vdW-DF2 gives elemental chromium [Im-3m, #229] a shear modulus of a randomly oriented polycrystal of 111 GPa, an isotropic Young's modulus of 272 GPa, an aggregate Poisson's ratio of 0.225, an elastic stiffness coefficient c11 of 382 GPa, an elastic stiffness coefficient c12 of 56.3 GPa and an elastic stiffness coefficient c13 of 56.3 GPa. Experimentally, it has a shear modulus of 115.3 GPa (bcc), a Young's modulus of 289 GPa (293 K), a Poisson's ratio of 0.21 (isotropic), a C11 of 350 GPa (bcc, single crystal, 298 K) and a C12 of 67.8 GPa (single crystal, 293 K). evGW0 gives normal spinel magnesium aluminium oxide (based on the r2SCAN crystal structure) a theoretical band-gap energy of 9.07 eV. BLYP predicts that rock-salt AgCl [Fm-3m] has a static dielectric constant κ of 20.7. Experiment gives it a static permittivity of 12.3 (at 2 MHz). r2SCAN+rVV10 gives gamma′-trinickel aluminide [Pm-3m, #221] a cell volume per atom of 10.9 Å3/atom.